Simulation summary

Calculations on C15 ZrZn<sub>2</sub> in Fd-3m, cubic with DFT (PBE) yield a formation enthalpy of -0.30 eV atom⁻¹. In experiments on it, the formation enthalpy is -148 kJ/mol (298 K).
With r2SCAN meta-GGA, we obtain for Ti<sub>2</sub>CO in P6<sub>3</sub>/mmc, hexagonal an average volume per atom of 10.1 A^3/atom.
Calculations on P<sub>4</sub>S<sub>14</sub> in P1, triclinic with r²SCAN+D4 yield a formation enthalpy of -0.05 eV atom⁻¹.
With HSE06 hybrid DFT, we obtain for Mg2SeI2 in P-3m1 a calculated E<sub>g</sub> (direct) of 3.82 eV.
Calculations on CoPd<sub>2</sub>S<sub>4</sub> in Fd-3m, cubic with r2SCAN meta-GGA yield an average volume per atom of 17.0 A^3/atom.
With DFT (PBE), we obtain for La3EuSb2Te3 in P63/mcm a maximum local magnetic moment of 6.87 Bohr magnetons, a spontaneous magnetization of 0.30 T, an abs((N_↑ − N_↓)/(N_↑ + N_↓)) at E<sub>F</sub> of 42 % and an energy by which FM order is favored over the best competing order of 1 meV per magnetic atom.
Calculations on Tl3Ge2F11 in I4/mmm (element: F, temperature: 600, vacancies: 2) with PET-MAD, by classical dynamics (remark: an upper limit) yield a log10 of the F tracer diffusion coefficient (or its upper bound) at 600 K with 2% F vacancies, from MD with a universal interatomic potential of -7.08 cm²/s.
With r²SCAN+rVV10, we obtain for Ba2BiInS5 in Cmc21 a magnetization M of 0.00 μB per atom.
Calculations on La<sub>2</sub>Co<sub>6</sub>Ni<sub>11</sub>C<sub>3</sub> in R-3m, rhombohedral with r2SCAN meta-GGA yield a volumetric mass density of 8.27 g/cm^3, a cohesion energy of 5.00 eV atom⁻¹ and a total DOS at the Fermi energy of 0.914 per eV per atom.
Calculations on MnF<sub>2</sub> in Aea2, orthorhombic with a test of r²SCAN+U's magnetic order (no splitting calculated) yield an average altermagnetic spin splitting (HSE06) of 0.000 eV.
With r²SCAN+rVV10, we obtain for BaMg<sub>2</sub>Te<sub>3</sub> in Cmcm, orthorhombic a volumetric mass density of 4.97 g/cm^3, an energy relative to competing phases of 40 meV per atom and a cohesion energy of 3.58 eV atom⁻¹.
Calculations on Si<sub>2</sub>O<sub>3</sub>Br<sub>2</sub> in R3, rhombohedral with r²SCAN+rVV10 yield a magnetization M of 0.00 μB per atom.